Simulation summary

[SOGGA] cubic In2Zn6N (space group Fm-3m, #225) (remark: without LO-TO splitting): maximum zone-center phonon frequency (no LO-TO splitting) = 252 cm-1
[hybrid DFT (HSE06)] rhombohedral GaIn2Y2N5 (space group R-3m, #166) (remark: without LO-TO splitting): maximum zone-center phonon frequency (no LO-TO splitting) = 616 cm-1